Ti₁₀PdSb₅ (space group C2), neutral interstitial C atom, 32-atom cell
functional: r2SCAN+D3(BJ)-ATM
electronic density of states near the Fermi level (within about 0.4 eV): 0.804 states/eV per atom